Ga4TeSe3 (P2/m)
functional: DFT (r2SCAN)
remark: doubtful: it includes the strain energy of another functional's geometry
enthalpy of formation: -0.6 eV/atom

Hg2AsI (R3m, rhombohedral)
functional: PET-OMat-S (machine-learned potential)
enthalpy of formation: -0.1 eV/atom